Computed values

H/Ir(100) (fcc Ir) at 7.6 H atoms/nm² after random deposition and annealing, mean of 2 samples, 118 Å² surface cell by r2SCAN -> average Ir–H bond length between deposited atoms and the substrate 1.79 Å
bare (100) face of TiN, bis(ethylcyclopentadienyl)ruthenium adsorbed on a full inhibitor layer of hexamethyldisilazane (bound by SiMe3(NHSiMe3) → Si2C6H18N* + ½ H2; 1.7 per nm²), 1.78 nm² cell, gas at 10 Pa by transition-state theory on r2SCAN+rVV10 (remark: not checked against measurements; its electronic state is in doubt; with estimated vibrations) -> lg θeq for molecular adsorption at 250 °C, with no reactions considered -5.1
Pca2₁ Hf0.5Zr0.5O2 with 3.12% Zn on cation sites, compensated by vacancies on 1.56% of O sites, (111) film at 0% biaxial strain, one quasi-random Zr16Hf15ZnO63 cell, single domain, axis 1 the long one and 3 along the polarization as counted from fluorite by PBEsol (remark: not checked against measurements) -> elastic stiffness constant C44 78 GPa, elastic stiffness constant C55 78 GPa, elastic stiffness constant C66 114 GPa
O-deficient, Gd-doped monoclinic ZrO2 (P21/c), 6.25% of cation sites holding Gd and 1.56% of O sites empty for charge neutrality, clamped to the polar phase's (001) plane at +2% biaxial strain, in its own lowest orientation, one quasi-random Zr30Gd2O63 cell by r2SCAN+rVV10 -> average Born effective charge of Gd 3.97 e, average Born effective charge of Zr 5.27 e, average Born effective charge of O -2.64 e
α-cristobalite SiO2(101) at a surface fluorine density of 4.9 nm⁻², ligand transfer F* + HCl → Cl* + HF, which hands Cl to a top Si atom (originally bonded to 3 O and 1 F), 1.63 nm² cell by transition-state theory on RPBE//r2SCAN+rVV10 (remark: r2SCAN+rVV10 missed its lab check on barriers) -> log10 of the rate of passing over the activation barrier in s⁻¹ per available site, gas reactant at 1 Torr, 150 °C -19.8, log10 of the rate of passing over the activation barrier in s⁻¹ per available site, gas reactant at 1 Torr, 250 °C -15.5, log10 of the rate of passing over the activation barrier in s⁻¹ per available site, gas reactant at 1 Torr, 350 °C -12.6
dissociation of adsorbed CH3Br into CH3* and Br* on Si-terminated C54 TiSi2(111) by r2SCAN+rVV10//rev-vdW-DF2 (remark: the same calculation in rev-vdW-DF2 missed its lab check) -> activation energy (Ea) relative to the adsorbed reactant state 0.90 eV, TS energy vs. gas-phase reactant 0.48 eV
the reaction Ru(C6H6)(chd)(g) + 1/3 Si3H8(g) → RuSi(s) + 2 C6H6(g) + 7/3 H2(g), chd: 1,3-cyclohexadiene by r2SCAN+rVV10//rev-vdW-DF2 (remark: this method missed its lab check, putting depositions too far uphill) -> electronic energy of reaction -2.45 eV, thermodynamic driving force as ΔG of reaction at 200 °C, each gas at 1 bar -4.46 eV, thermodynamic driving force as ΔG of reaction at 300 °C, each gas at 1 bar -4.83 eV, thermodynamic driving force as ΔG of reaction at 400 °C, each gas at 1 bar -5.19 eV
bixbyite indium oxide (space group Ia-3), substitutional Er impurity at the In site, neutral defect on the C2 indium site by PBEsol -> smallest eigenvalue of the on-site force-constant matrix of Er 14.4 eV/Å², intermediate principal on-site spring constant k_mid of erbium 16.9 eV/Å², largest eigenvalue of the on-site force-constant matrix of Er 17.9 eV/Å²
the reaction CH2N* → HCN* + H* on Al/Co-terminated CoAl(110) by optB88-vdW//rev-vdW-DF2 (remark: not checked against measurements) -> ΔrE for separately adsorbed species -0.25 eV
hydroxylated α-Al2O3(0001), with 15.3 bridging OH per nm², B atom (bonded to 3 H, and to O of the surface) of intact adsorbed BH3, coverage 0.73 per nm² by r2SCAN ΔSCF on r2SCAN+rVV10 geometries (remark: not checked against measurements) -> boron 1s core-electron binding energy shift (ΔCEBE) from B bonded to 3 H in gaseous BH3 -4.57 eV, B 1s BE shift, initial-state part (reference: B bonded to 3 H in gas-phase BH3) -2.09 eV, electronic relaxation part of the boron 1s XPS shift, referenced to B attached to 3 H in BH3 vapour -2.48 eV
AlN(10-10) from a bare start, with 3.2 N per nm² substituted, each by 3 F, 0.93 nm² cell by r2SCAN+rVV10 -> vacuum level offset between the modified and unmodified surfaces (modified minus unmodified), referenced to the bulk-like region of the slab 3.55 eV
H-adsorbed Ge(100) (θ = 6.3 H/nm², clean starting surface: p(2×2), buckled dimers), removal of one surface atom as GeH(g), 1.28 nm² cell by r2SCAN+rVV10 (remark: not checked against measurements; an upper bound) -> removal energy of the most easily removed site found, with surface species providing any ligands 5.78 eV
Pca2₁ HfO2 with 3.12% Mg on cation sites, compensated by vacancies on 1.56% of O sites, (001) film at -2% biaxial strain, one quasi-random Hf31MgO63 cell, uniform polarization reversal with oxygen crossing the cation planes, through Pbcm by r2SCAN+rVV10 -> mean anion shift relative to the cation sublattice 0.684 Å, path-averaged Z* per anion -1.96 e
gas-phase dissociative ionization e⁻ + AlCl3(NHMe2) → AlCl3⁺ + HNMe2 + 2 e⁻ by ωB97M-V//ωB97X-D3(BJ) (remark: not checked against measurements) -> thermochemical threshold at 0 K 13.24 eV
the gas-phase ion-pair formation e⁻ + SnCl2(OH2) → SnCl2⁻ + H2O⁺ + e⁻ by B2GP-PLYP-D3(BJ)//ωB97X-D3(BJ) (remark: not checked against measurements) -> thermochemical threshold at 0 K 11.53 eV
gas-phase dissociative electron attachment e⁻ + ZrCpMe3 → ZrCpMe2⁻ + CH3 by PBE0-D3(BJ)//ωB97X-D3(BJ) (remark: not checked against measurements; a ground state's spin is unsure) -> thermochemical threshold at 0 K 2.76 eV
a-InGaZnO4 obtained at a quenching rate of 3 K ps⁻¹, O atom (bonded to 1 In, 1 Ga and 1 Zn; 3.31 Å from the defect) at an O vacancy holding one H (charge -1; as H on metal; the missing O was bonded to 2 In, 1 Ga and 1 Zn; nearest metals In at 1.3 Å, In at 2.1 Å, Ga at 2.3 Å, Zn at 2.7 Å and Ga at 3.4 Å) by LAK on r2SCAN geometries (remark: such values missed their lab check; a learned potential made the glass; metals trap two of the electrons, and in HSE06 such forms are almost never as stable as charge +1) -> nuclear quadrupole coupling constant C_Q of ¹⁷O 4.02 MHz
initially bare Al(100), after adsorbing 3.1 Cl per nm², 1.27 nm² cell by r2SCAN+rVV10 (remark: a rebuilt layer, which a real surface needn't reach) -> ⟨q_Bader⟩ before modification, lifted surface Al bonded to 1 added Cl 0.00 e, initial (pre-modification) average length of the surviving Al–Al back bonds of a lifted surface Al that gains 1 Cl from the added atoms 2.820 Å, Al–Al distance following modification, averaged over the intact back bonds of a lifted surface Al carrying 1 added Cl 2.649 Å
Sb substituting for one Ti atom at a depth of 4.0 Å in Al-terminated Al3Ti(110), Sb relaxes off the site by BEEF-vdW on rescaled rev-vdW-DF2 geometries (remark: the same calculation in rev-vdW-DF2 missed its lab check on pure metals) -> substitutional impurity formation energy (μ_Sb set by gaseous SbH3 minus 3/2 H2, μ_Ti by bulk solid Ti) 1.19 eV
gaseous V(OiPr), name: isopropoxovanadium by binary-encounter-Bethe (BEB) theory on Hartree-Fock orbitals with an ωB97M-V threshold (remark: not checked against measurements; Hartree-Fock's electronic state may differ from DFT's) -> k_ion (Maxwellian electrons, kBT = 2 eV) 1.2e-15 m³/s, k_ion (Maxwellian electrons, kBT = 3 eV) 5.6e-15 m³/s, k_ion (Maxwellian electrons, kBT = 5 eV) 2.5e-14 m³/s, k_ion (Maxwellian electrons, kBT = 10 eV) 1e-13 m³/s
gaseous Ni(CO)2(PMe3)⁻, doublet, anion of: dicarbonyl(trimethylphosphine)nickel by ωB97X-D3(BJ) -> Ni–C distance (center to ligand) 1.761 Å, Ni-P internuclear distance 2.120 Å, C-Ni-C bond angle 130 deg, angle C-Ni-P 115 deg
single Zn atom on freestanding pristine graphene, at the transition state for passing through by r2SCAN+rVV10 -> d⊥ from the sheet mid-plane 1.42 Å, net Bader charge of Zn 0.94 e, local magnetic moment on the Zn atom from Hirshfeld partitioning 0.00 Bohr magnetons, total magnetic moment 0 Bohr magnetons, shortest zinc–carbon distance 1.93 Å, ΔE_def(sheet) 12.59 eV
SiCl(OH)(g) dissociating to SiCl(g) and OH(g) by B2GP-PLYP-D3(BJ)//ωB97X-D3(BJ) (remark: not checked against measurements) -> bond dissociation energy at 0 K 5.26 eV
anatase TiO2 co-doped with 1 Al substituting for Ti and 1 interstitial H per 16 formula units, lowest arrangement found, stress-free, space group P1, the ideal anatase cell's axes a ≤ b by PBEsol (remark: not checked against measurements) -> cell parameter a 3.766 Å, lattice parameter b 3.771 Å, unit-cell dimension c 9.526 Å, volume per formula unit 33.82 Å³, max. cell-angle deviation from 90° 0.1 deg